Computed values

HSE06 run on CsNa2TaSe3S in Cm finished: ΔE_mix vs. I-42m CsNa2TaS4 and I-42m CsNa2TaSe4 = -0.541 meV per atom
LDA run on CsNa2TaSeS3 in Cm (remark: doubtful: it includes the strain energy of another functional's geometry) finished: ΔE_mix vs. I-42m CsNa2TaS4 and I-42m CsNa2TaSe4 = -1.879 meV per atom